Relaxed structures from a DFT study of interstitial H in amorphous In-Si oxide (In:Si = 5:1)

They can include metastable forms and reference structures, such as a clean host or a free molecule. Learned potentials proposed many of the starting structures, and made any amorphous part.

A periodic cell (HIn50O95Si10, charge +1), relaxed in r2SCAN:
156
Lattice="12.8257 0 0 0 12.8257 0 0 0 12.8257" pbc="T T T"
O 5.101 0.612 0.005
Si 4.242 1.936 0.14
In 9.929 5.617 0.111
O 7.998 6.401 0.199
O 12.471 3.67 0.302
O 4.576 7.792 0.301
In 3.275 9.685 0.299
In 6.536 4.901 0.427
In 12.491 7.969 0.496
In 10.319 12.363 0.541
O 10.818 1.487 0.811
O 2.771 1.666 0.785
In 6.919 11.141 0.771
O 4.96 3.141 1.063
O 0.468 6.11 1.188
O 10.468 7.635 1.161
O 2.427 11.401 1.167
O 2.929 4.893 1.427
In 8.224 8.061 1.583
O 0.563 0.556 1.86
Si 4.102 4.071 2.145
O 10.358 4.575 2.11
O 0.068 9.198 2.12
In 11.685 2.713 2.18
O 7.612 4.372 2.177
In 0.213 11.33 2.161
O 8.3 10.102 2.276
O 5.662 11.276 2.335
O 3.323 9.197 2.38
O 10.973 11.645 2.375
O 5.169 5.241 2.623
In 4.539 7.477 2.612
O 6.419 8.141 2.621
In 2.01 1.685 2.783
Si 8.987 4.941 2.894
In 1.35 5.318 2.942
O 0.695 3.357 2.975
O 8.916 6.574 3.014
In 3.688 11.268 2.977
In 10.868 7.449 3.297
O 3.62 3.094 3.355
O 2.72 6.853 3.453
In 1.532 8.717 3.511
In 9.626 10.95 3.731
O 12.791 6.846 3.792
In 6.596 9.93 3.76
O 1.556 10.933 3.791
O 10.862 1.94 3.896
O 3.322 0.329 4.022
In 6.571 4.739 4.133
O 8.673 4.402 4.4
O 10.341 9.103 4.398
H 0.028 1.21 4.463
O 0.96 1.279 4.742
O 4.692 10.296 4.659
O 7.763 11.391 4.679
O 4.963 7.254 5.001
In 4.41 1.83 5.076
O 1.632 5.047 5.193
O 7.458 8.388 5.268
Si 10.992 2.385 5.412
O 5.633 3.464 5.427
O 10.505 6.453 5.385
In 1.691 12.209 5.416
O 12.012 3.682 5.549
In 12.477 5.844 5.644
In 2.953 6.75 5.585
O 1.902 8.586 5.558
O 10.183 11.856 5.619
In 1.166 3.141 5.936
Si 6.324 7.421 5.891
O 6.888 5.851 5.971
O 11.693 1.109 6.211
O 9.674 2.847 6.222
In 9.519 8.364 6.162
O 5.412 0.553 6.34
In 4.779 11.386 6.323
O 12.778 11.44 6.32
In 9.284 5.037 6.376
O 2.915 2.271 6.493
Si 11.434 12.347 6.504
In 8.228 11.798 6.61
In 0.596 9.078 7.042
O 2.825 11.495 6.959
In 5.988 4.203 7.326
O 0.412 6.845 7.254
O 6.063 7.939 7.429
O 11.395 8.878 7.424
O 8.775 9.892 7.435
O 3.403 6.129 7.483
O 9.223 6.838 7.688
O 6.328 11.232 7.671
O 8.13 0.585 7.932
O 8.021 4.168 7.859
O 0.622 3.821 7.954
O 10.931 12.237 8.056
In 9.172 2.355 8.168
O 11.043 4.883 8.233
In 6.034 0.601 8.39
In 3.052 1.913 8.516
O 11.252 2.254 8.64
O 5.261 2.677 8.628
O 1.256 0.621 8.702
In 1.724 5.616 8.714
In 11.335 6.984 8.702
In 7.016 9.568 8.721
Si 12.019 3.697 8.783
In 4.563 7.273 8.819
O 1.604 9.613 8.818
In 10.469 10.263 8.789
O 5.814 5.501 9.04
In 2.272 11.62 9.037
In 7.872 6.18 9.127
O 4.021 0.139 9.157
O 2.818 3.815 9.5
In 12.162 0.442 9.556
O 0.273 6.697 9.804
O 5.099 9.08 9.755
O 10.448 8.445 9.944
O 8.635 10.774 9.943
O 12.135 11.146 10.096
O 8.612 2.291 10.175
O 3.004 6.869 10.168
O 7.506 7.997 10.171
O 6.492 12.79 10.305
O 12.403 3.681 10.376
In 5.027 3.929 10.403
In 1.377 8.319 10.437
O 8.865 5.073 10.489
In 8.504 0 10.688
O 10.567 0.516 11.004
In 1.639 3.097 11.119
Si 8.456 3.624 11.094
O 2.623 11.631 11.176
In 4.689 12.237 11.169
In 9.072 9.143 11.271
O 0.535 1.367 11.403
O 3.813 2.537 11.5
O 6.908 3.606 11.614
In 5.877 8.533 11.64
O 12.621 9.14 11.627
Si 11.973 10.614 11.62
In 11.294 2.372 11.834
O 1.514 5.031 11.878
O 4.955 5.359 11.94
O 11.744 6.059 12.071
O 10.453 10.479 12.196
O 9.553 3.581 12.311
O 5.141 10.49 12.316
In 3.165 6.323 12.355
O 1.963 8.122 12.489
In 1.549 0.035 12.715
Si 0.115 5.161 12.724
O 7.575 9.227 12.68
O 12.612 11.613 12.738
O 8.318 12.386 12.761

A periodic cell (HIn50O95Si10, charge +1), relaxed in HSE06:
156
Lattice="12.8257 0 0 0 12.8257 0 0 0 12.8257" pbc="T T T"
Si 4.242 1.957 0.148
In 9.932 5.587 0.117
O 8.013 6.363 0.219
O 12.428 3.713 0.307
O 4.607 7.786 0.284
In 3.321 9.672 0.314
In 6.542 4.875 0.402
In 12.452 7.98 0.524
In 10.338 12.363 0.57
O 10.856 1.481 0.817
O 2.793 1.644 0.807
In 6.953 11.109 0.781
O 4.954 3.159 1.079
O 2.476 11.388 1.148
O 0.482 6.141 1.161
O 10.464 7.616 1.206
O 2.93 4.908 1.441
In 8.21 8.038 1.582
O 0.607 0.515 1.87
O 10.301 4.566 2.096
O 0.118 9.204 2.113
In 11.656 2.754 2.18
Si 4.09 4.077 2.164
O 7.564 4.354 2.176
In 0.226 11.32 2.161
O 8.306 10.073 2.274
O 5.682 11.273 2.32
O 3.363 9.199 2.388
O 10.982 11.623 2.387
In 4.542 7.467 2.628
O 6.408 8.152 2.617
O 5.139 5.241 2.68
In 1.999 1.696 2.785
O 0.685 3.365 2.931
Si 8.934 4.928 2.885
In 1.335 5.328 2.925
O 8.876 6.555 3.016
In 3.712 11.289 2.961
In 10.825 7.4 3.328
O 3.609 3.088 3.361
O 2.7 6.871 3.448
In 1.569 8.744 3.503
In 9.634 10.913 3.73
O 12.744 6.787 3.773
In 6.592 9.929 3.756
O 1.585 10.939 3.776
O 10.819 2.005 3.883
O 3.323 0.333 4.021
In 6.542 4.692 4.145
O 8.633 4.395 4.393
O 10.314 9.066 4.406
H 0.061 1.23 4.533
O 4.707 10.342 4.653
O 7.782 11.36 4.669
O 0.995 1.306 4.777
O 4.932 7.284 5.014
In 4.392 1.817 5.091
O 1.632 5.052 5.184
O 7.442 8.372 5.279
Si 10.995 2.41 5.401
O 5.632 3.427 5.448
O 10.489 6.433 5.396
In 1.7 12.2 5.4
O 12.045 3.677 5.548
In 12.468 5.834 5.633
In 2.933 6.754 5.575
O 1.854 8.568 5.551
O 10.18 11.832 5.618
Si 6.302 7.412 5.891
In 1.19 3.168 5.97
O 6.836 5.834 5.958
O 11.666 1.107 6.167
O 9.702 2.893 6.23
In 9.5 8.359 6.175
In 4.772 11.392 6.332
O 12.779 11.464 6.277
O 5.389 0.548 6.355
In 9.252 5.044 6.364
O 2.931 2.304 6.522
Si 11.433 12.346 6.48
In 8.226 11.786 6.593
O 2.825 11.515 6.959
In 0.593 9.035 7.069
O 0.373 6.831 7.246
In 6.003 4.17 7.334
O 6.055 7.922 7.431
O 11.393 8.882 7.429
O 8.773 9.892 7.439
O 3.351 6.179 7.485
O 9.2 6.832 7.682
O 6.333 11.216 7.657
O 8.115 0.611 7.847
O 8.022 4.16 7.843
O 0.613 3.851 7.965
O 10.963 12.233 8.041
In 9.179 2.349 8.153
O 11.04 4.901 8.278
In 6.051 0.596 8.386
In 3.07 1.903 8.526
O 11.258 2.263 8.631
O 5.274 2.672 8.646
O 1.265 0.622 8.74
In 1.713 5.625 8.722
In 11.331 6.99 8.709
In 7.009 9.552 8.698
Si 12.014 3.708 8.796
In 4.557 7.256 8.815
O 1.593 9.626 8.827
In 10.476 10.271 8.782
O 5.808 5.49 9.026
In 2.286 11.631 9.04
In 7.857 6.186 9.122
O 4.043 0.144 9.152
O 2.812 3.796 9.494
In 12.162 0.44 9.553
O 5.111 9.05 9.747
O 0.282 6.733 9.788
O 10.45 8.459 9.936
O 8.662 10.796 9.938
O 8.596 2.28 10.148
O 12.119 11.146 10.112
O 3.003 6.859 10.16
O 7.519 8.013 10.153
O 6.517 12.774 10.29
O 12.406 3.668 10.382
In 5.023 3.922 10.404
In 1.383 8.331 10.447
O 8.822 5.062 10.473
In 8.514 12.822 10.724
O 10.573 0.54 10.99
In 1.639 3.105 11.113
Si 8.45 3.608 11.071
O 2.652 11.679 11.161
In 4.712 12.257 11.175
In 9.078 9.17 11.25
O 0.553 1.383 11.435
O 3.795 2.572 11.524
O 6.908 3.583 11.607
In 5.888 8.552 11.628
Si 11.975 10.613 11.633
O 12.63 9.141 11.66
In 11.316 2.366 11.843
O 1.512 5.032 11.881
O 4.955 5.341 11.94
O 11.727 6.079 12.076
O 10.46 10.48 12.214
O 9.562 3.569 12.27
In 3.178 6.334 12.333
O 5.168 10.499 12.305
O 2.02 8.149 12.455
In 1.57 0.027 12.722
Si 0.109 5.184 12.712
O 7.595 9.206 12.669
O 12.622 11.613 12.742
O 5.125 0.658 12.8
O 8.344 12.369 12.783

A periodic cell (HIn50O95Si10, charge -1), relaxed in r2SCAN:
156
Lattice="12.8257 0 0 0 12.8257 0 0 0 12.8257" pbc="T T T"
Si 4.164 1.991 0.133
In 10.02 5.554 0.216
O 8.103 6.376 0.21
O 12.447 3.635 0.305
O 4.495 7.88 0.327
In 3.214 9.766 0.334
In 6.593 4.926 0.468
In 12.564 7.98 0.629
In 10.29 12.331 0.594
O 2.669 1.749 0.733
In 6.919 11.085 0.739
O 10.784 1.461 0.769
O 4.904 3.176 1.071
O 0.478 6.065 1.199
O 10.534 7.616 1.246
O 2.311 11.475 1.202
O 2.996 5.066 1.398
In 8.254 8.022 1.599
O 0.505 0.689 1.942
Si 4.12 4.186 2.132
O 10.395 4.547 2.14
In 11.85 2.522 2.163
O 7.669 4.276 2.178
O 0.124 9.306 2.208
O 8.324 10.061 2.239
O 5.656 11.168 2.272
In 0.236 11.448 2.288
O 3.339 9.333 2.419
O 10.974 11.661 2.432
O 5.272 5.306 2.555
In 4.511 7.538 2.577
O 6.423 8.116 2.597
In 2.09 1.714 2.861
Si 9.021 4.874 2.923
O 0.767 3.359 2.978
In 1.386 5.332 2.964
O 8.895 6.51 3.03
In 3.712 11.432 3.002
O 3.814 0.632 3.45
O 3.579 3.381 3.411
O 2.694 6.958 3.426
In 10.857 7.347 3.364
In 1.603 8.908 3.578
In 6.55 9.887 3.743
In 9.604 10.872 3.72
O 12.78 6.776 3.806
O 10.849 2.007 3.861
O 1.619 11.219 3.945
In 6.587 4.6 4.1
O 8.694 4.353 4.431
O 10.303 9.033 4.419
O 4.686 10.376 4.639
O 7.724 11.32 4.647
O 4.896 7.434 4.996
O 1.874 1.402 5.124
In 4.273 1.864 5.077
O 1.692 5.115 5.207
O 7.451 8.299 5.25
Si 11.19 2.286 5.376
O 5.883 3.178 5.35
O 10.53 6.362 5.395
O 10.083 11.899 5.537
O 12.232 3.551 5.593
In 2.937 6.835 5.562
O 1.82 8.615 5.584
In 12.512 5.766 5.656
In 1.433 12.324 5.829
O 6.655 5.78 5.912
Si 6.267 7.394 5.877
O 11.894 0.911 6.041
In 1.439 3.213 6.06
O 9.883 2.74 6.238
In 9.473 8.288 6.172
O 12.572 11.152 6.211
In 9.382 4.904 6.388
In 4.668 11.336 6.373
Si 11.364 12.229 6.443
O 5.042 0.55 6.494
In 8.195 11.748 6.574
O 3.436 3.042 6.718
O 2.74 11.229 7.003
In 0.527 9.08 7.084
In 5.914 4.067 7.244
O 0.34 6.831 7.279
O 6.093 7.911 7.434
O 11.317 8.809 7.45
O 8.733 9.852 7.422
O 3.305 6.388 7.506
O 9.198 6.756 7.647
O 6.308 11.213 7.626
O 7.993 4.069 7.729
O 8.067 0.575 7.836
O 0.699 3.855 8.022
O 10.798 12.171 7.975
In 9.169 2.298 8.136
O 0.896 0.077 8.223
O 11.063 4.832 8.167
In 6.02 0.523 8.403
In 3.355 2.137 8.575
O 11.299 2.211 8.581
In 11.327 6.931 8.703
In 6.997 9.572 8.732
O 5.441 2.645 8.777
Si 12.049 3.662 8.752
In 1.75 5.709 8.758
In 4.561 7.317 8.839
In 10.409 10.196 8.802
O 5.776 5.489 8.939
O 1.486 9.584 8.889
In 7.793 6.164 9.036
In 2.245 11.584 9.064
O 3.994 0.102 9.183
In 12.096 0.336 9.473
H 1.874 1.8 9.468
O 3.027 4.166 9.565
O 5.091 9.146 9.732
O 0.26 6.709 9.841
O 10.39 8.36 9.953
O 8.593 10.711 9.962
O 8.569 2.27 10.14
O 11.964 11.066 10.132
O 7.435 7.95 10.161
O 8.817 5.028 10.339
O 3.027 7.027 10.269
O 6.492 12.697 10.314
O 12.378 3.684 10.351
In 5.072 4.068 10.456
In 1.306 8.345 10.527
In 8.491 12.794 10.713
O 10.524 0.508 10.926
In 1.671 3.097 10.922
Si 8.452 3.627 11.041
O 2.551 11.627 11.209
In 4.637 12.259 11.173
O 0.464 1.337 11.328
In 9.023 9.048 11.279
O 3.837 2.632 11.489
O 6.929 3.632 11.645
In 5.794 8.531 11.632
O 12.544 9.133 11.729
Si 11.867 10.593 11.681
In 11.304 2.341 11.795
O 1.525 4.977 11.883
O 5.065 5.533 11.97
O 11.765 6.028 12.085
O 9.583 3.598 12.225
O 10.351 10.433 12.26
O 5.087 10.507 12.299
In 3.151 6.34 12.37
O 1.898 8.146 12.59
In 1.459 0.091 12.715
Si 0.13 5.116 12.728
O 7.517 9.165 12.676
O 5.001 0.647 12.821
O 12.504 11.647 12.758
O 8.296 12.387 12.785

A periodic cell (HIn50O95Si10, charge -1), relaxed in HSE06:
156
Lattice="12.8257 0 0 0 12.8257 0 0 0 12.8257" pbc="T T T"
Si 4.169 2.011 0.13
In 10.022 5.524 0.225
O 8.111 6.344 0.233
O 12.418 3.662 0.319
O 4.511 7.875 0.314
In 3.239 9.757 0.34
In 6.597 4.9 0.446
In 10.306 12.326 0.612
In 12.553 7.99 0.653
O 10.811 1.447 0.772
O 2.697 1.722 0.752
In 6.955 11.06 0.753
O 4.901 3.197 1.072
O 0.492 6.09 1.177
O 2.342 11.468 1.187
O 10.541 7.602 1.28
O 2.996 5.084 1.411
In 8.243 8.002 1.603
O 0.528 0.673 1.947
Si 4.113 4.194 2.141
O 10.34 4.54 2.134
In 11.872 2.499 2.165
O 7.619 4.271 2.186
O 0.182 9.306 2.208
O 8.338 10.034 2.24
O 5.697 11.2 2.274
In 0.253 11.441 2.266
O 3.391 9.345 2.416
O 10.988 11.631 2.431
O 5.247 5.314 2.595
In 4.512 7.526 2.581
O 6.409 8.138 2.591
In 2.098 1.716 2.865
O 0.779 3.361 2.947
Si 8.973 4.867 2.918
In 1.372 5.341 2.955
O 8.862 6.501 3.035
In 3.754 11.451 2.977
O 3.583 3.364 3.403
O 2.675 6.985 3.424
In 10.824 7.301 3.384
O 3.8 0.625 3.491
In 1.665 8.963 3.578
In 6.553 9.893 3.742
In 9.625 10.835 3.72
O 12.723 6.682 3.792
O 10.858 2.017 3.856
O 1.642 11.212 3.916
In 6.556 4.6 4.116
O 8.653 4.36 4.43
O 10.285 8.994 4.427
O 4.704 10.416 4.633
O 7.757 11.289 4.644
O 4.87 7.439 5.011
O 1.815 1.391 5.098
In 4.278 1.858 5.095
O 1.693 5.109 5.205
O 7.43 8.292 5.262
Si 11.186 2.29 5.373
O 5.845 3.203 5.377
O 10.518 6.346 5.416
O 10.1 11.86 5.54
O 12.234 3.547 5.589
In 2.911 6.836 5.559
O 1.783 8.608 5.577
In 12.504 5.748 5.657
In 1.45 12.306 5.775
O 6.622 5.782 5.919
Si 6.242 7.395 5.886
O 11.861 0.916 6.047
In 1.425 3.2 6.054
O 9.887 2.762 6.23
In 9.454 8.281 6.182
O 12.596 11.175 6.214
In 9.37 4.904 6.384
In 4.68 11.354 6.371
Si 11.37 12.226 6.444
O 5.092 0.548 6.477
In 8.203 11.738 6.563
O 3.383 2.967 6.716
O 2.756 11.289 6.997
In 0.525 9.058 7.103
In 5.96 4.07 7.263
O 0.321 6.824 7.265
O 6.07 7.916 7.438
O 8.73 9.849 7.427
O 3.269 6.427 7.51
O 11.319 8.811 7.457
O 9.176 6.754 7.648
O 6.314 11.205 7.619
O 8.01 4.057 7.72
O 8.059 0.588 7.777
O 0.686 3.865 8.017
O 10.803 12.156 7.972
In 9.173 2.286 8.12
O 11.065 4.85 8.19
O 0.879 0.087 8.282
In 6.034 0.53 8.394
In 3.352 2.137 8.59
O 11.285 2.224 8.585
In 11.328 6.937 8.705
In 6.991 9.569 8.722
O 5.43 2.659 8.77
Si 12.043 3.669 8.756
In 1.74 5.709 8.754
In 4.552 7.309 8.839
In 10.408 10.191 8.799
O 5.788 5.496 8.944
O 1.491 9.599 8.891
In 7.796 6.189 9.057
In 2.246 11.609 9.06
O 4.016 0.115 9.174
In 12.073 0.331 9.479
H 1.869 1.797 9.47
O 3.02 4.172 9.557
O 5.103 9.123 9.736
O 0.27 6.736 9.82
O 10.381 8.362 9.948
O 8.602 10.723 9.961
O 8.554 2.26 10.116
O 11.942 11.057 10.145
O 7.445 7.972 10.159
O 8.794 5.017 10.329
O 3.028 7.023 10.268
O 6.51 12.701 10.297
O 12.384 3.674 10.351
In 5.057 4.074 10.451
In 1.314 8.352 10.526
In 8.495 12.793 10.736
O 10.521 0.528 10.92
In 1.666 3.106 10.914
Si 8.447 3.611 11.021
O 2.579 11.676 11.19
In 4.658 12.278 11.169
In 9.027 9.074 11.267
O 0.48 1.361 11.367
O 3.815 2.665 11.501
O 6.926 3.623 11.628
In 5.8 8.558 11.633
O 12.55 9.127 11.747
Si 11.87 10.584 11.689
In 11.32 2.341 11.806
O 1.52 4.975 11.889
O 5.054 5.508 11.981
O 11.747 6.027 12.09
O 9.584 3.582 12.195
O 10.359 10.429 12.277
O 5.099 10.521 12.3
In 3.154 6.347 12.361
O 1.928 8.172 12.566
In 1.482 0.089 12.71
Si 0.123 5.128 12.724
O 7.531 9.152 12.672
O 5.029 0.691 12.785
O 12.518 11.641 12.755
O 8.319 12.366 12.796

A periodic cell (HIn50O95Si10, charge -1), relaxed in r2SCAN:
156
Lattice="12.8257 0 0 0 12.8257 0 0 0 12.8257" pbc="T T T"
Si 4.2 1.994 0.16
In 9.942 5.634 0.171
O 7.998 6.405 0.218
O 12.476 3.692 0.28
O 4.566 7.828 0.321
In 3.231 9.77 0.288
In 6.541 4.891 0.427
In 12.493 8.015 0.533
In 10.297 12.403 0.542
O 10.744 1.543 0.784
O 2.744 1.718 0.831
In 6.933 11.12 0.784
O 4.939 3.191 1.079
O 0.46 6.146 1.204
O 10.469 7.668 1.189
O 2.369 11.475 1.21
O 2.974 5.015 1.431
In 8.213 8.063 1.611
O 0.495 0.692 1.898
O 10.368 4.604 2.075
O 0.082 9.291 2.111
In 11.825 2.548 2.189
Si 4.105 4.145 2.171
O 7.638 4.311 2.156
In 0.209 11.43 2.202
O 8.309 10.099 2.277
O 5.666 11.262 2.324
O 3.306 9.263 2.362
O 10.956 11.706 2.386
O 5.222 5.28 2.639
In 4.525 7.523 2.574
O 6.405 8.171 2.645
In 2.025 1.737 2.895
O 0.73 3.429 2.928
Si 9.002 4.916 2.88
In 1.373 5.376 2.957
O 8.891 6.553 3.011
In 3.702 11.322 3.012
In 10.846 7.414 3.324
O 3.62 3.224 3.4
O 2.739 6.932 3.465
In 1.524 8.798 3.508
In 9.623 10.947 3.728
O 3.456 0.409 3.84
O 10.75 2.047 3.848
O 12.799 6.899 3.793
In 6.553 9.946 3.796
O 1.542 11.031 3.827
In 6.592 4.566 4.111
O 8.707 4.375 4.383
O 10.335 9.1 4.394
O 7.759 11.399 4.636
O 4.675 10.357 4.665
O 1.24 1.427 4.872
O 4.951 7.401 5.144
In 4.384 1.714 5.165
O 1.649 5.123 5.185
O 7.478 8.372 5.288
Si 11.069 2.396 5.357
O 5.802 3.219 5.428
O 10.518 6.445 5.366
O 12.081 3.693 5.517
O 1.855 8.649 5.542
In 1.582 12.342 5.45
In 2.945 6.846 5.597
O 10.122 11.87 5.622
In 12.499 5.857 5.651
In 1.27 3.184 5.935
O 6.824 5.772 5.87
Si 6.375 7.371 5.924
O 11.725 1.087 6.133
O 9.768 2.859 6.223
In 9.525 8.373 6.173
O 12.696 11.401 6.285
In 9.316 5.01 6.363
O 5.069 0.27 6.458
Si 11.392 12.36 6.475
O 3.152 2.647 6.617
In 4.526 10.909 6.598
In 8.149 11.766 6.582
In 0.587 9.208 7.03
O 2.575 11.476 7.014
In 5.913 4.128 7.306
O 0.392 6.903 7.258
O 11.388 8.916 7.414
H 4.098 9.173 7.43
O 8.796 9.91 7.447
O 3.365 6.161 7.469
O 6.36 7.723 7.553
O 9.246 6.834 7.665
O 6.33 11.147 7.67
O 8.041 0.6 7.842
O 7.974 4.145 7.763
O 0.623 3.852 7.946
O 10.923 12.279 8.045
In 9.118 2.346 8.11
O 11.045 4.904 8.194
In 5.95 0.494 8.348
In 3.084 1.937 8.536
O 11.225 2.279 8.611
In 4.452 7.53 8.644
O 1.238 0.698 8.733
O 5.274 2.614 8.682
Si 12.011 3.715 8.747
In 1.726 5.649 8.708
In 11.333 7.008 8.673
In 7.085 9.582 8.792
In 10.486 10.302 8.788
O 1.486 9.663 8.883
O 5.695 5.479 8.968
In 7.714 6.251 8.985
In 2.173 11.659 9.113
O 3.948 0.115 9.241
In 12.126 0.508 9.548
O 2.805 3.856 9.519
O 0.251 6.687 9.814
O 5.186 9.121 9.816
O 10.506 8.493 9.948
O 8.672 10.797 9.97
O 8.567 2.307 10.127
O 3.013 6.966 10.137
O 12.131 11.219 10.125
O 7.569 8.004 10.213
O 12.38 3.699 10.346
O 8.708 5.101 10.334
O 6.473 12.729 10.275
In 5.003 3.985 10.386
In 1.329 8.32 10.454
In 8.471 0.034 10.694
O 10.53 0.568 10.993
Si 8.401 3.676 11.005
In 1.606 3.147 11.114
In 4.673 12.243 11.199
In 9.109 9.136 11.286
O 2.586 11.613 11.253
O 0.514 1.409 11.418
O 3.771 2.616 11.531
O 6.883 3.596 11.613
Si 11.971 10.678 11.648
In 5.895 8.51 11.668
O 12.628 9.208 11.673
In 11.256 2.436 11.822
O 1.509 5.083 11.887
O 4.98 5.417 11.935
O 11.737 6.095 12.091
O 9.54 3.676 12.192
O 10.45 10.518 12.216
In 3.179 6.371 12.328
O 5.129 10.505 12.342
O 1.956 8.155 12.503
Si 0.111 5.196 12.742
O 7.592 9.23 12.691
In 1.53 0.114 12.754
O 5.061 0.672 12.818
O 12.58 11.697 12.765
O 8.294 12.41 12.765

A periodic cell (HIn50O95Si10, charge -1), relaxed in HSE06:
156
Lattice="12.8257 0 0 0 12.8257 0 0 0 12.8257" pbc="T T T"
Si 4.177 2.034 0.144
In 9.963 5.599 0.214
O 8.033 6.371 0.241
O 12.452 3.72 0.28
O 4.58 7.843 0.298
In 3.246 9.803 0.287
In 6.556 4.879 0.403
In 12.483 8.036 0.612
In 10.311 12.395 0.588
O 10.781 1.529 0.777
O 2.702 1.766 0.77
In 6.987 11.081 0.797
O 4.899 3.232 1.071
O 0.469 6.167 1.185
O 2.379 11.499 1.204
O 10.49 7.644 1.263
O 2.991 5.126 1.393
In 8.205 8.028 1.626
O 0.526 0.702 1.936
Si 4.089 4.224 2.142
O 10.315 4.566 2.088
O 0.162 9.325 2.149
In 11.863 2.532 2.177
O 7.592 4.279 2.159
In 0.24 11.456 2.216
O 8.34 10.054 2.27
O 5.714 11.229 2.307
O 3.369 9.325 2.359
O 10.977 11.678 2.414
In 4.516 7.533 2.518
O 5.227 5.325 2.622
O 6.396 8.168 2.651
In 2.086 1.773 2.862
O 0.751 3.428 2.909
Si 8.948 4.877 2.887
In 1.373 5.39 2.949
O 8.854 6.513 3.024
In 3.764 11.423 2.985
O 3.552 3.37 3.379
O 2.723 6.986 3.446
In 10.804 7.339 3.38
In 1.628 8.899 3.52
O 3.711 0.589 3.555
In 9.637 10.884 3.733
O 10.814 2.035 3.842
O 12.739 6.79 3.785
In 6.531 9.924 3.802
O 1.613 11.129 3.838
In 6.537 4.531 4.109
O 8.647 4.345 4.391
O 10.306 9.041 4.429
O 7.779 11.325 4.633
O 4.676 10.445 4.659
O 1.576 1.412 4.95
In 4.314 1.696 5.177
O 1.667 5.138 5.181
O 4.909 7.455 5.176
O 7.454 8.331 5.313
Si 11.136 2.363 5.351
O 5.768 3.175 5.408
O 10.502 6.383 5.397
O 12.172 3.633 5.515
O 1.798 8.642 5.546
In 1.492 12.305 5.54
In 12.494 5.81 5.646
In 2.927 6.858 5.578
O 10.103 11.884 5.609
O 6.722 5.746 5.865
Si 6.33 7.352 5.939
In 1.355 3.209 5.959
O 11.817 1.026 6.077
O 9.848 2.831 6.219
In 9.482 8.341 6.202
O 12.646 11.33 6.278
In 9.302 4.966 6.36
O 4.978 0.278 6.5
Si 11.376 12.331 6.467
In 4.508 10.93 6.599
In 8.139 11.749 6.563
O 3.225 2.742 6.687
O 2.561 11.469 7.049
In 0.556 9.109 7.079
In 5.913 4.061 7.288
O 0.33 6.877 7.253
O 11.354 8.893 7.44
H 4.087 9.212 7.435
O 3.282 6.256 7.484
O 8.784 9.908 7.455
O 6.326 7.712 7.568
O 7.97 4.07 7.695
O 9.206 6.802 7.667
O 6.324 11.151 7.654
O 8.009 0.612 7.757
O 0.615 3.877 7.944
O 10.926 12.27 8.038
In 9.124 2.313 8.085
O 11.031 4.891 8.212
In 5.953 0.486 8.349
In 3.111 1.931 8.559
O 11.239 2.262 8.587
In 4.407 7.574 8.637
O 5.29 2.592 8.707
Si 12.008 3.704 8.742
In 1.708 5.652 8.727
In 11.298 6.986 8.687
O 1.243 0.674 8.757
In 7.069 9.592 8.783
In 10.475 10.293 8.795
O 5.683 5.436 8.924
O 1.459 9.652 8.905
In 7.658 6.269 8.973
In 2.186 11.647 9.136
O 3.957 0.116 9.265
In 12.127 0.499 9.548
O 2.784 3.849 9.516
O 0.239 6.712 9.799
O 5.182 9.131 9.808
O 10.489 8.488 9.955
O 8.675 10.805 9.974
O 8.558 2.291 10.1
O 2.999 6.98 10.143
O 12.098 11.204 10.148
O 7.552 8.025 10.2
O 12.376 3.677 10.338
O 8.643 5.078 10.272
O 6.496 12.722 10.272
In 5.017 3.992 10.376
In 1.301 8.323 10.485
In 8.481 0.032 10.731
O 10.533 0.589 10.972
Si 8.392 3.664 10.971
In 1.604 3.156 11.116
In 4.691 12.27 11.212
In 9.098 9.146 11.275
O 2.602 11.627 11.26
O 0.522 1.421 11.427
O 3.776 2.654 11.512
O 6.889 3.578 11.61
In 5.888 8.549 11.656
O 12.608 9.203 11.734
Si 11.953 10.673 11.673
In 11.26 2.437 11.818
O 1.499 5.09 11.879
O 4.998 5.426 11.92
O 9.552 3.685 12.135
O 11.716 6.102 12.102
O 10.434 10.521 12.239
In 3.192 6.391 12.299
O 5.144 10.527 12.338
O 1.994 8.197 12.489
In 1.531 0.119 12.745
Si 0.104 5.216 12.731
O 7.6 9.2 12.69
O 5.034 0.713 12.811
O 12.573 11.703 12.777
O 8.319 12.4 12.792
